Computed values

Within r2SCAN+rVV10, CsLiPb2Te3 (R3m) is found to have a lowest optical phonon frequency at Γ of 34 cm^-1 and a highest Γ-point phonon frequency including LO–TO splitting of 338 cm^-1.
HgBr (I4/mmm, No. 139) was studied in r2SCAN+rVV10, where its lowest optical phonon frequency at Γ equals 37 cm^-1, its highest Γ-point phonon frequency including LO–TO splitting equals 209 cm^-1 and its average frequency of the IR-active modes equals 57 cm^-1.
ZrCl3 (P63/mcm) was studied in r2SCAN+rVV10, where its lowest optical phonon frequency at Γ equals -362 cm^-1 and its highest Γ-point phonon frequency without LO–TO splitting equals 324 cm^-1.
LiLaS2 (R-3m, No. 166) was studied in r2SCAN+rVV10, where its lowest optical phonon frequency at Γ equals 114 cm^-1, its highest Γ-point phonon frequency including LO–TO splitting equals 339 cm^-1, its lowest polar transverse optical phonon frequency ω_TO equals 114 cm^-1 and its static birefringence Δn(0) equals 0.93.
InI (Cmcm, No. 63) was studied in r2SCAN+rVV10, where its lowest optical phonon frequency at Γ equals 20 cm^-1, its highest Γ-point phonon frequency including LO–TO splitting equals 110 cm^-1 and its average frequency of the IR-active modes equals 44 cm^-1.
Cs2LiLuCl6 (Fm-3m, No. 225) was studied in r2SCAN+rVV10, where its lowest optical phonon frequency at Γ equals 57 cm^-1 and its highest Γ-point phonon frequency including LO–TO splitting equals 293 cm^-1.
Within r2SCAN+rVV10, Na2SO4-V is found to have a lowest optical phonon frequency at Γ of 85 cm^-1 and a highest Γ-point phonon frequency including LO–TO splitting of 1204 cm^-1.
Within r2SCAN+rVV10, KPt2Se3 (R-3m) is found to have a lowest optical phonon frequency at Γ of 53 cm^-1 and a highest Γ-point phonon frequency including LO–TO splitting of 232 cm^-1.
Within r2SCAN+rVV10, AlSb (F-43m, No. 216) is found to have a lowest optical phonon frequency at Γ of 317 cm^-1, a highest Γ-point phonon frequency including LO–TO splitting of 337 cm^-1 and an average frequency of the IR-active modes of 317 cm^-1.
Within r2SCAN+rVV10, PbIBr (P2_1/m, No. 11) is found to have a lowest optical phonon frequency at Γ of 29 cm^-1, a highest Γ-point phonon frequency including LO–TO splitting of 135 cm^-1 and a minimum eigenvalue of the static dielectric tensor of 5.20.
Within r2SCAN+rVV10, ZnAl2SiP4 (Pmc2_1, No. 26) is found to have a lowest optical phonon frequency at Γ of 78 cm^-1 and a highest Γ-point phonon frequency including LO–TO splitting of 514 cm^-1.
PbMg2F6 (P-31m, No. 162) was studied in r2SCAN+rVV10, where its lowest optical phonon frequency at Γ equals 78 cm^-1 and its highest Γ-point phonon frequency including LO–TO splitting equals 573 cm^-1.
In2TeSeCl2 (Cm) was studied in r2SCAN+rVV10, where its lowest optical phonon frequency at Γ equals 33 cm^-1 and its highest Γ-point phonon frequency including LO–TO splitting equals 311 cm^-1.
SbSeI (P3m1, No. 156) was studied in r2SCAN+rVV10, where its lowest optical phonon frequency at Γ equals 67 cm^-1, its highest Γ-point phonon frequency including LO–TO splitting equals 202 cm^-1 and its average frequency of the IR-active modes equals 73 cm^-1.
NaLiZnBr4 (Pna2_1, No. 33) was studied in r2SCAN+rVV10, where its lowest optical phonon frequency at Γ equals 22 cm^-1, its highest Γ-point phonon frequency including LO–TO splitting equals 368 cm^-1 and its average frequency of the IR-active modes equals 140 cm^-1.
BiCdO2I (Cmcm) was studied in r2SCAN+D4, where its lowest optical phonon frequency at Γ equals -28 cm^-1 and its highest Γ-point phonon frequency including LO–TO splitting equals 574 cm^-1.
Ag2AlBSe4 (I-4, No. 82) was studied in r2SCAN+rVV10, where its lowest optical phonon frequency at Γ equals 20 cm^-1 and its highest Γ-point phonon frequency including LO–TO splitting equals 562 cm^-1.
CsGe2SiP3 (Pmc2_1, No. 26) was studied in r2SCAN+rVV10, where its lowest optical phonon frequency at Γ equals 24 cm^-1 and its highest Γ-point phonon frequency including LO–TO splitting equals 514 cm^-1.
Within r2SCAN+rVV10, Sc2(CN2)3 (C2/m, No. 12) is found to have a lowest optical phonon frequency at Γ of 141 cm^-1 and a highest Γ-point phonon frequency including LO–TO splitting of 2271 cm^-1.
Within r2SCAN+rVV10, BiSbTeSe2 (R3m, No. 160) is found to have a lowest optical phonon frequency at Γ of 47 cm^-1, a highest Γ-point phonon frequency including LO–TO splitting of 187 cm^-1 and an average frequency of the IR-active modes of 61 cm^-1.
Na4HgAs2 (R-3m) was studied in r2SCAN+rVV10, where its lowest optical phonon frequency at Γ equals 32 cm^-1 and its highest Γ-point phonon frequency including LO–TO splitting equals 259 cm^-1.
Within r2SCAN+rVV10, CsPbF3 (R3c) is found to have a lowest optical phonon frequency at Γ of 64 cm^-1, a highest Γ-point phonon frequency including LO–TO splitting of 417 cm^-1 and an average frequency of the IR-active modes of 127 cm^-1.
HgPtSeS (P21) was studied in r2SCAN+rVV10, where its lowest optical phonon frequency at Γ equals 41 cm^-1 and its highest Γ-point phonon frequency including LO–TO splitting equals 367 cm^-1.
Within r2SCAN+rVV10, Pb2CdO2I2 (C2/m, No. 12) is found to have a lowest optical phonon frequency at Γ of 49 cm^-1, a highest Γ-point phonon frequency including LO–TO splitting of 465 cm^-1 and a minimum eigenvalue of the static dielectric tensor of 9.19.
Within r2SCAN+rVV10, KAsP2S6 (P2_1, No. 4) is found to have a lowest optical phonon frequency at Γ of 50 cm^-1, a highest Γ-point phonon frequency including LO–TO splitting of 689 cm^-1 and an average frequency of the IR-active modes of 96 cm^-1.
Sr4As2O (I4/mmm, No. 139) was studied in r2SCAN+rVV10, where its lowest optical phonon frequency at Γ equals 60 cm^-1, its highest Γ-point phonon frequency including LO–TO splitting equals 404 cm^-1 and its average frequency of the IR-active modes equals 72 cm^-1.
Within r2SCAN+D4, AsTe2O6F (Pmn2_1, No. 31) is found to have a lowest optical phonon frequency at Γ of 51 cm^-1, a highest Γ-point phonon frequency including LO–TO splitting of 932 cm^-1 and a minimum eigenvalue of the static dielectric tensor of 9.56.
Within r2SCAN+rVV10, CsYZnSe3 (Cmcm, No. 63) is found to have a lowest optical phonon frequency at Γ of 39 cm^-1 and a highest Γ-point phonon frequency including LO–TO splitting of 249 cm^-1.
LiScCdP2 (P3m1, No. 156) was studied in r2SCAN+rVV10, where its lowest optical phonon frequency at Γ equals 110 cm^-1 and its highest Γ-point phonon frequency including LO–TO splitting equals 429 cm^-1.
Within r2SCAN+rVV10, KSnBr3 (R3c) is found to have a lowest optical phonon frequency at Γ of 36 cm^-1, a highest Γ-point phonon frequency including LO–TO splitting of 176 cm^-1 and an average frequency of the IR-active modes of 61 cm^-1.
Within r2SCAN+rVV10, Na5AuSe12 (P2_1, No. 4) is found to have a lowest optical phonon frequency at Γ of 20 cm^-1 and a highest Γ-point phonon frequency including LO–TO splitting of 266 cm^-1.
Within r2SCAN+rVV10, SbO(PO4) (C2/c) is found to have a lowest optical phonon frequency at Γ of 58 cm^-1 and a highest Γ-point phonon frequency including LO–TO splitting of 1203 cm^-1.